DFT results

double perovskite NaLa2TaO6, ε_biax = -0.8% in the (010) plane
functional: HSE
atomic volume: 13.8 A^3/atom